Task: estimate the r2SCAN meta-GGA result for HfZr14Ti [Amm2].
Answer: principal EFG component Vzz at the Hf site -4.25 ×10²¹ V/m², asymmetry parameter of the electric field gradient at Hf 0.15, Hf quadrupolar coupling constant CQ (absolute value) 346 MHz, highest pure quadrupole resonance frequency of hafnium 74.0 MHz, principal EFG component Vzz at the Ti site 0.60 ×10²¹ V/m² and asymmetry parameter of the electric field gradient at Ti 0.98

Q: What does r2SCAN+U give for Cu1 F4 Zn1 [C2/c]?
A: The Cu 3d orbital occupancy per atom is 9.1, the barycentre of the filled part of the Cu 3d band referenced to the valence band edge Ev is -2.49 eV, the Zn 3d orbital occupancy per atom is 10, the barycentre of the filled part of the Zn 3d band referenced to the valence band edge Ev is -2.98 eV, the F 2p orbital occupancy per atom is 5.7 and the barycentre of the filled part of the F 2p band referenced to the valence band edge Ev is -2.74 eV.

Q: What does r2SCAN meta-GGA give for MgAlCm3S7 [P63]?
A: The energy above hull (E_hull) is 4 meV atom⁻¹, the atomisation energy per atom is 5.08 eV per atom, the theoretical density is 6.47 g cm⁻³, the net magnetic moment is 0.00 μB per formula unit and the formation enthalpy with spin-orbit coupling is -1.952 eV per atom.

Q: What does r2SCAN meta-GGA give for Nb4 Rh1 [R-3m]?
A: The mean net atomic charge of Nb from Bader analysis is 0.37 e and the mean net atomic charge of Rh from Bader analysis is -1.50 e.